Within PET-OMat-S (machine-learned potential), a neutral tellurium antisite on the titanium site (Te_Ti) in rhombohedral TiNa2TeO6 [No. 148] (40-atom host supercell, chemical potentials taken from the elemental phases) is found to have a ΔEf of 7.06 eV.
Within PET-MAD-S 1.6 (machine-learned potential), a neutral indium monovacancy (V_In) (5-fold site) in hexagonal In6SrBa4 [No. 187] (33-atom host supercell, chemical potentials taken from the elemental phases) is found to have a ΔEf of 1.38 eV.
A neutral selenium monovacancy (V_Se) (site 3 of 5) in monoclinic W2Nb2S3Se5 [No. 6] (24-atom host supercell, chemical potentials taken from the elemental phases) was studied in HSE06+D3(BJ) (remark: doubtful: it includes the strain energy of another functional's geometry), where its ΔEf equals 3.94 eV.
The neutral nitrogen interstitial (N_i) in triclinic Al11RuY [No. 2] (26-atom host supercell, chemical potentials taken from the elemental phases) was studied in r²SCAN, where its ΔEf equals -1.96 eV.
A neutral phosphorus antisite on the arsenic site (P_As) (site 4 of 5) in triclinic GaIn7P3As5 [No. 1] (32-atom host supercell, chemical potentials taken from the elemental phases) was studied in r²SCAN, where its ΔEf equals 0.03 eV.
A neutral indium monovacancy (V_In) (site 4 of 4) in orthorhombic In7NP6 [No. 44] (28-atom host supercell, chemical potentials taken from the elemental phases) was studied in r²SCAN+D3(BJ), where its ΔEf equals 4.35 eV.
Within HSE06+D3(BJ), a neutral antimony antisite on the selenium site (Sb_Se) in triclinic Sb6S2Se2Te5 [No. 2] (30-atom host supercell, chemical potentials taken from the elemental phases) (remark: doubtful: it includes the strain energy of another functional's geometry) is found to have a ΔEf of 1.00 eV.
A neutral In interstitial in La3RhPt2In3 [P31m] (27-atom cell, from the pure elements) was studied in AM05 (remark: doubtful: it includes the strain energy of another functional's geometry), where its ΔEf equals 1.75 eV.
A neutral chromium monovacancy (V_Cr) in tetragonal CrNa2O4 [No. 121] (28-atom host supercell, chemical potentials taken from the elemental phases) was studied in r²SCAN (remark: doubtful), where its ΔEf equals 14.52 eV.
Within SevenNet-l3i5 (machine-learned potential), a neutral tellurium monovacancy (V_Te) in trigonal PtSc6Te2 [No. 157] (27-atom host supercell, chemical potentials taken from the elemental phases) is found to have a ΔEf of 3.22 eV.
The neutral hydrogen interstitial (H_i) in monoclinic SrGeP2O8 [No. 15] (48-atom host supercell, chemical potentials taken from the elemental phases) was studied in vdW-DF (remark: doubtful: it includes the strain energy of another functional's geometry), where its ΔEf equals 1.64 eV.
A neutral yttrium antisite on the magnesium site (Y_Mg) (next to 10 Mg and 2 Y) in hexagonal SnYMg14 [No. 187] (32-atom host supercell, chemical potentials taken from the elemental phases) was studied in GGA-PBEsol, where its ΔEf equals 0.18 eV.
Within r²SCAN+D3(BJ), a neutral S vacancy (site 1 of 6) in Cd4Hg3S6Se [R3m] (42-atom cell, from the pure elements) is found to have a ΔEf of 3.16 eV.
A neutral V vacancy (site 2 of 7) in V15Co [Cmmm] (32-atom cell, Co-rich) was studied in DFT-LDA (remark: doubtful: it includes the strain energy of another functional's geometry), where its ΔEf equals 3.24 eV.
A neutral calcium monovacancy (V_Ca) (14-fold site) in hexagonal Ca5P3H [No. 193] (36-atom host supercell, chemical potentials taken from the elemental phases) was studied in r²SCAN, where its ΔEf equals 3.65 eV.
Within GGA-PBEsol, a neutral bismuth monovacancy (V_Bi) (next to 6 Au and 1 Ge) in monoclinic Au4GeBi2 [No. 11] (28-atom host supercell, chemical potentials taken from the elemental phases) is found to have a ΔEf of 1.03 eV.